DFT (r2SCAN) predicts that Sn2O3F2 in C2/m, No. 12 has a ΔEf of -2.03 eV atom⁻¹.

r2SCAN+rVV10 predicts that fluorite-type copper dialuminide in Fm-3m, No. 225 has a ΔEf of -0.20 eV atom⁻¹. In the lab, CuAl2 (I4/mcm) shows a formation enthalpy of -9.75 kcal/mol (298 K).

r2SCAN+rVV10 predicts that RbBa2O in Cmme, No. 67 has a ΔEf of -1.39 eV atom⁻¹.

DFT (r2SCAN) gives CaAlTcO6 in F-43m, No. 216 a ΔEf of -2.29 eV atom⁻¹.